crystal & space group & functional & isochoric specific heat at 298 K [J/(g K)] \\
\hline
BiCaO$_{2}$Cl & P2$_{1}$/m & DFT (r2SCAN) & 0.339 \\
Te$_{2}$Se & R3m & r²SCAN+rVV10 & 0.219 \\
ZnCu$_{2}$GeSe$_{2}$S$_{2}$ & Pmn2$_{1}$ & DFT (r2SCAN) & 0.379 \\
chalcopyrite-ordered GaInAs$_{2}$ & - & r²SCAN+rVV10 & 0.280 \\
BaSrF4 & P4/mmm & DFT (r2SCAN) & 0.457 \\
ZnCu$_{2}$GeTe$_{2}$S$_{2}$ & C2 & DFT (r2SCAN) & 0.320 \\
Ga2GeTe & I-42d & r²SCAN+rVV10 & 0.278 \\
HfSrO$_{3}$ & R$\bar{3}$ & DFT (r2SCAN) & 0.319 \\
BaZnSe$_{2}$O$_{8}$ & R$\bar{3}$ & DFT (r2SCAN) & 0.457 \\
CN & Pnnm & DFT (r2SCAN) & 0.612 \\
InBi$_{3}$Te$_{6}$ & R3m & r²SCAN+rVV10 & 0.163 \\
Mg3ZnO4 & Cmmm & DFT (r2SCAN) & 0.754 \\
Mn$_{2}$BaO$_{3}$ & Immm & r²SCAN+U & 0.440 \\
Ba4ZrAs4 & P42/nmc & r²SCAN+rVV10 & 0.232 \\
CoLa$_{2}$BaS$_{5}$ & I4/mcm & DFT (r2SCAN) & 0.331 \\
ScZn$_{2}$SbO$_{6}$ & R3 & DFT (r2SCAN) & 0.487 \\